First-principles data

Crystal	Symmetry	Case	Theory	Remark	Result	experiment
YSc2InN4	Pmmm	Ga substituting for In, 1 in 4	optB88-vdW	-	calculated largest E_g near the Fermi energy 0.731 eV; calculated HOMO-LUMO gap 0.731 eV	-
WMnGa2O8	Cmmm, No. 65	-	HSE06 hybrid DFT	-	calculated largest E_g near the Fermi energy 1.845 eV; calculated HOMO-LUMO gap 1.845 eV; highest spin moment of any atom 2.927 Bohr magnetons	-
LiNbO3-type magnesium metatitanate	R3c, No. 161	-	HLE16	-	calculated largest E_g near the Fermi energy 3.223 eV; calculated HOMO-LUMO gap 3.223 eV	MgTiO3 (geikielite, R-3): band gap 3.7 eV
Al3Ga3InSb7	P1, No. 1	neutral antimony-site vacancy (site 4 of 7), simulation box of 28 atoms	HSE06 hybrid DFT	doubtful: the run may have ended in a false, metastable or unconverged electronic or spin state	calculated largest E_g near the Fermi energy 0.229 eV	-